Computed values

We ran DFT (PBEsol) on the (100) facet of ZrPd₂Au (I4/mmm, #139) (8.1 Å thick film) and found that its E_surf is 2.07 J m-2.
When the (110) facet of NbRhAu (I4mm, #107) (11.9 Å thick film) is calculated with DFT-LDA, the WF is 5.18 eV.
When Y substituting for Zr in ZrRu3C (Pm-3m) (1 in 8) is calculated with DFT-LDA, the density of states within about 0.4 eV of the Fermi energy is 0.362 states/eV per atom.
We ran HSE06 hybrid DFT on the (010) facet of TiAg₂Cu₃Al₄ (Cm, #8) (4.1 Å thick film) and found that its calculated band gap E_g is 0.00 eV.
We ran MS1 on Ca2ZnTeO6 (R3) and found that its calculated widest gap in the density of states around E_F is 2.618 eV and its calculated electronic gap between occupied and empty levels is 2.618 eV.
We ran DFT-LDA on a nitrogen-on-oxygen substitution (NO) (4-fold site) in zinc silicate (Zn₂SiO₄) (P-3m1, #164) (N doping level: 6.25%) and found that its total magnetic moment per cell is 1 μ_B and its largest on-site spin moment is 0.515 μ_B.
When the (11-20) surface of Co4NiCu2 (R-3m) (6.2 Å film) is calculated with DFT (PBEsol), the E_surf is 2.61 J m-2.
When neutral interstitial yttrium (Yᵢ) in RbYTl₂Cl₆ (R3, #146) (cell size N_atoms = 30) is calculated with DD-r2SCANH, the calculated widest gap in the density of states around E_F is 3.349 eV, the calculated electronic gap between occupied and empty levels is 1.766 eV, the total magnetic moment per cell is 1 μ_B and the largest on-site spin moment is 0.216 μ_B.
When an antimony-on-phosphorus substitution (SbP) (next to 3 Al and 1 In) in InAl₅N₃P₃ (P3m1, #156) (1 of 12 replaced) is calculated with r2SCAN meta-GGA, the unit-cell edge length a is 3.607 angstrom, the length of lattice vector c is 16.80 angstrom, the average distance from the impurity site to the 4 nearest atoms is 2.672 angstrom and the relative change in volume per atom is 1.022 %.
When a neutral nitrogen vacancy (VN) (site 6 of 6) in In₂AlN₃ (Cm, #8) (cell size N_atoms = 36) is calculated with DFT (PBEsol) (remark: doubtful), the total magnetic moment per cell is 0.231 μ_B and the largest on-site spin moment is 0.012 μ_B.
We ran HSE06 hybrid DFT on Ba₃SiS₃O₂ (Cmm2, #35) and found that its median optical transition energy is 8.163 eV.
We ran MGGAC on the (001) facet of Pb₂CdS₃ (Immm, #71) (6.1 Å thick film) and found that its ionization potential (IP) is 4.63 eV.
We ran HSE06 hybrid DFT on the (11-20) facet of Cr₄AlGeC₂ (P-6m2, #187) (5.7 Å thick film) (remark: doubtful) and found that its WF is 4.09 eV.
We ran r2SCAN meta-GGA on a cadmium-on-tantalum substitution (CdTa) in tantalum arsenide (TaAs) (I4₁md, #109) (1 of 18 replaced) and found that its energy of substitution is 3.41 eV.
When the (11-20) facet of MnFe₂Co (P-6m2, #187) (4.9 Å thick film) is calculated with DFT (PBEsol), the E_surf is 3.36 J m-2.
When a bromine-on-sulfur substitution (BrS) in spinel Lu₂FeS₄ (1 of 16 replaced) is calculated with r2SCAN meta-GGA (remark: doubtful: the run may have ended in a false, metastable or unconverged electronic or spin state), the density of states within about 0.4 eV of the Fermi energy is 0.264 states/eV per atom, the spin polarization near the Fermi level is -96.40 % and the largest on-site spin moment is 3.397 μ_B.